Calculated properties

SCAN gives intermetallic ZnLaYAl [No. 216] a near-Fermi-level density of states (DOS, window half-width ≈ 0.2 eV) of 0.731 states/eV per atom and an avg. Fermi velocity vF of 3.401 10⁵ m/s.
r²SCAN gives BaSrCaFeO6 [F-43m] a near-Fermi-level density of states (DOS, window half-width ≈ 0.2 eV) of 0.366 states/eV per atom, an electron spin polarization in an energy window around EF of -99.90 % and a highest spin moment of any atom of 2.395 Bohr magnetons.
r²SCAN predicts that intermetallic ZnZr2Sn [No. 139] (lattice parameters set to MgZr2Sn values) has a near-Fermi-level density of states (DOS, window half-width ≈ 0.2 eV) of 0.580 states/eV per atom, an avg. Fermi velocity vF of 4.887 10⁵ m/s, a Drude ħω_p (rms average over x, y and z) of 4.497 eV, an unscreened plasma energy in the basal plane of 4.865 eV, a Drude plasma energy ħω_p along the c axis of 3.653 eV and a directionally averaged resistivity–mean free path product of 13.53 10⁻¹⁶ Ω m².
GGA-PBEsol predicts that intermetallic YZrCu2Al2 [No. 187] has a near-Fermi-level density of states (DOS, window half-width ≈ 0.2 eV) of 0.824 states/eV per atom, an isotropic shear modulus μ (Hill approximation) of 55.61 GPa, a VRH Young's modulus of 140.3 GPa, an elastic stiffness constant C11 of 190.1 GPa, an elastic stiffness constant C12 of 63.81 GPa and an elastic stiffness constant C13 of 68.23 GPa.